Computed values

MgSr2H6 (space group #164) | HSE06 | calculated bandgap 3.72 eV
CdFe2Mn (space group #123) | r²SCAN | DOS near EF (about ±0.4 eV) 0.746 states/eV per atom | spin polarization near the Fermi level -60.74 % | largest local magnetic moment (spin contribution) 3.783 Bohr magnetons
TaMoN (space group P4/nmm), V substituting for Ta, 1 in 8 | r²SCAN | unit cell dimension a 3.064 Å | c-axis length 7.790 Å | average distance from the impurity site to the 5 nearest atoms 2.187 Å | change in average atomic volume -1.150 %
Si4C3Ge (space group #6), neutral Si-on-Ge antisite, 32-atom supercell, referenced to the pure elements | PBEsol | E_f -0.25 eV
WTi2Si2, (101)-cut slab, film thickness ~11 Å, plane indexed on the ordered lattice, Hf replacing the outermost Ti atoms | SOGGA | work function Φ 3.76 eV
HgCdBe6S8 (space group #216) | PBEsol | E_f -0.85 eV atom⁻¹
Al2Mo5Ti (space group #115), neutral Ti-site vacancy, 32-atom supercell, referenced to the pure elements | PET-OMat-S (machine-learned potential) | E_f 3.32 eV
CuSe2 (space group P63/mmc), (11-20) surface, 9.5 Å film | MACE-MPA-0 (machine-learned potential) | surface formation energy 0.26 J m⁻²
Ge3N4 (trigermanium tetranitride) (space group #141), Co replacing Ge (4-fold site), 1 in every 12 substituted | mBJ | net magnetic moment of the simulation cell (spin only) 1 Bohr magnetons | largest local magnetic moment (spin contribution) 1.847 Bohr magnetons
HfY2O5 (space group #63), (001) slab, 5.4 Å slab | vdW-DF-C09 | ionization potential (IP) 3.91 eV
MgAl2Se4 (space group R-3m), sheet, 1 layer | r²SCAN+D4 | directionally averaged hole effective mass (harmonic mean) 0.585 m_e
Ge3Si2C (space group #156) | HISS | DOS near EF (about ±0.4 eV) 0.036 states/eV per atom
GaZnRh4Sc2 (space group #123) | PBEsol+DMFT | largest screened d-shell local moment in the paramagnetic phase 0.009 Bohr magnetons | largest instantaneous d-shell moment m_inst 1.142 Bohr magnetons | QP mass enhancement 1.061
NbTa7 (space group #139), (100) slab, 4.6 Å slab | LDA | DOS near EF (about ±0.2 eV) 1.427 states/eV per atom
Ta2W9Mo (space group P-3m1) | PET-MAD-S 1.6 (machine-learned potential) | elastic stiffness coefficient c44 110.4 GPa | Poisson's ratio (Voigt–Reuss–Hill average) 0.282 | polycrystalline longitudinal sound velocity 4.479 km/s | polycrystalline shear wave velocity 2.468 km/s | Debye temperature (elastic) 323.6 K
ScZrIrAg (space group F-43m), neutral Ag-on-Zr antisite, 32-atom cell, from the pure elements | r²SCAN+SOC | E_f 0.68 eV